Simulation summary

Q: What does DFT-PBEsol give for VP₄ (vanadium tetraphosphide) [C2/m]?
A: The density of states within about 0.2 eV of the Fermi level is 0.335 states/eV per atom, the shear modulus (Hill average) is 99.98 GPa, the Young's modulus (Hill average) is 239.9 GPa, the Drude plasma energy (mean over directions) is 3.770 eV, the resistivity times mean free path, ρλ (mean over directions) is 17.78 10⁻¹⁶ Ω m² and the Poisson's ratio (Hill average) is 0.200.

Task: estimate the DFT (LDA) result for Mo4Cu3Pt [Cmm2] (on the lattice of Mo4Ir3Pt).
Answer: density of states within about 0.2 eV of the Fermi level 0.695 states/eV per atom

Task: estimate the HSE06+D3(BJ) result for Au₂P₂TeSe₃ [P1].
Answer: density of states within about 0.2 eV of the Fermi level 0.078 states/eV per atom, shear modulus (Hill average) 21.38 GPa, Young's modulus (Hill average) 55.04 GPa and Poisson's ratio (Hill average) 0.287

Q: What does DFT-r2SCAN give for WC-type niobium nitride [P-6m2] (uniaxial [11-20] strain of -2%)?
A: The density of states within about 0.2 eV of the Fermi level is 0.080 states/eV per atom, the energy relative to the unstrained cell is 7.368 meV/atom and the uniaxial stress, positive in tension is -11.27 GPa.